Simulation summary

We ran DFT (PBE) on Mg3CdH6F2 (Amm2) (remark: doubtful: it includes the strain energy of another functional's geometry) and found that its Mg3CdF8–Mg3CdH8 mixing energy (Cmmm endmembers as reference) is -9.993 meV atom⁻¹.